DFT results

SevenNet-0 (machine-learned potential) run on rock salt CrN in Fm-3m, uniaxially strained by -2% along [111] (remark: not the ground state) finished: strain energy = -0.913 meV/atom, uniaxial stress σ (positive in tension) = 1.533 GPa
PET-OMAD-S (machine-learned potential) run on Hg2SSe in Cm, (001) plane strained biaxially by +1.2% finished: strain energy = 1.479 meV/atom, average in-plane normal stress (+ tensile, − compressive) = 0.710 GPa